Compound  System  Theory  Remark  Free-surface segregation energy from its most stable form, which pushes one Co off its site into an interstice, in bulk CoSi2 (negative if bound) (solute on the AlN fracture surface) [eV]
interstitial N at the coincidence interface of Si-terminated CoSi2(111) with N-terminated wurtzite AlN(000-1)  one solute atom per 1.10 nm², matched at 9:13 surface cells, rotated by 13.9°, AlN strained by 0.7% and 0.7%  r2SCAN  not checked against measurements; an idealized interface, with no sites tried inside the AlN; the conductor would break within itself first; includes a transfer of charge that parted faces wouldn't have  -1.42